crystal; system; theory; remark; forward intrinsic coercive field (maximum-slope estimate from the switching path) [MV/cm]; E_c (intrinsic, max. path slope, backward) [MV/cm]
Mg-doped wurtzite ZnO with Mg on 33.3% of cation sites; unstressed, one Zn₃₂Mg₁₆O₄₈ SQS, uniform polarity inversion across the flat-layer hexagonal state; r2SCAN+rVV10; "this method missed its lab check; real films switch at far lower fields"; 12.1; 12.1
Lu-doped wurtzite AlN with Lu on 16.7% of cation sites; film orientation (0001), biaxial strain -2%, one Al₄₀Lu₈N₄₈ SQS, switching path: uniform, via layered hexagonal; LDA; "the same calculation in r2SCAN+rVV10 missed its lab check; real films switch at far lower fields"; 40.2; 40.0
polar orthorhombic (Pca21) HfO2 with La on 6.25% of the cation sites, Gd on 6.25% of the cation sites and compensating vacancies on 3.12% of the O sites; stress-free, one quasi-random Hf28La2Gd2O62 cell, uniform polarization reversal with oxygen crossing the cation planes, through Pbcm; LDA; "the same calculation in r2SCAN+rVV10 missed its lab check; real films switch at far lower fields"; 27.1; 17.0
wz-AlN:Ca,Zr with 16.7% Ca and 16.7% Zr as percentages of all cation sites; unstressed, one Al₃₂Ca₈Zr₈N₄₈ SQS, uniform polarity inversion across the flat-layer hexagonal state; PBEsol; "the same calculation in r2SCAN+rVV10 missed its lab check; real films switch at far lower fields"; 16.4; 15.6
Al,F-codoped polar orthorhombic HfO₂ (Pca2₁) with Al on 12.5% of cation sites and F on 6.25% of anion sites; stress-free, single Hf₂₈Al₄O₆₀F₄ special quasirandom structure, collective polarization reversal through the Pbcm intermediate with oxygen crossing the cation planes; LDA; "the same calculation in r2SCAN+rVV10 missed its lab check; a more distorted form of the stress-free polar phase is lower; real films switch at far lower fields"; 15.8; 14.7
La-doped wurtzite AlN with La on 8.33% of cation sites; film orientation (0001), biaxial strain -1%, one Al₄₄La₄N₄₈ SQS, switching path: uniform, via layered hexagonal; r2SCAN; "the same calculation in r2SCAN+rVV10 missed its lab check; real films switch at far lower fields"; 44.4; 42.9
polar orthorhombic (Pca21) ZrO₂ with Gd on 6.25% of the cation sites and compensating vacancies on 1.56% of the O sites; (111) film with ε_xx = ε_yy = -2% in the film plane, one Zr₃₀Gd₂O₆₃ SQS supercell, homogeneous reversal, former spacer layers carrying the polarization afterwards and former polar layers acting as spacers; r2SCAN+rVV10; "this method missed its lab check; the polar phase is strongly distorted; real films switch at far lower fields"; 5.0; 4.0
Hf₀.₅Zr₀.₅O₂ (Pca2₁) doped with Ti at 6.25% of the cation sublattice; (001) film with ε_xx = ε_yy = +2% in the film plane, one Hf₁₅Zr₁₅Ti₂O₆₄ SQS supercell, homogeneous reversal, former spacer layers carrying the polarization afterwards and former polar layers acting as spacers; LDA; "the same calculation in r2SCAN+rVV10 missed its lab check; real films switch at far lower fields"; 31.0; 34.6
Pca2₁ HfO₂ with Sc on 3.12% and Nb on 3.12% of the cation sites; stress-free, single Hf₃₀ScNbO₆₄ special quasirandom structure, collective polarization reversal through the Pbcm intermediate with oxygen crossing the cation planes; LDA; "the same calculation in r2SCAN+rVV10 missed its lab check; real films switch at far lower fields"; 18.0; 18.1
Sc-doped wurtzite GaN with Sc on 41.7% of cation sites; film orientation (0001), biaxial strain +3%, one Ga₂₈Sc₂₀N₄₈ SQS, switching path: uniform, via layered hexagonal; PBEsol; "the same calculation in r2SCAN+rVV10 missed its lab check; real films switch at far lower fields"; 11.0; 11.1
Pca21-phase ZrO₂ doped with 12.5% Gd and 6.25% Ti (cation-site basis) and containing 3.12% compensating O vacancies (O-site basis); stress-free, single Zr₂₆Gd₄Ti₂O₆₂ special quasirandom structure, collective polarization reversal through the Pbcm intermediate with oxygen crossing the cation planes; r2SCAN+rVV10; "this method missed its lab check; the polar phase is strongly distorted; real films switch at far lower fields"; 15.0; 21.2
Pca2₁ HfO₂ with Y on 3.12% and Nb on 3.12% of the cation sites; stress-free, single Hf₃₀YNbO₆₄ special quasirandom structure, collective polarization reversal through the Pbcm intermediate with oxygen crossing the cation planes; PBEsol; "the same calculation in r2SCAN+rVV10 missed its lab check; real films switch at far lower fields"; 19.5; 20.8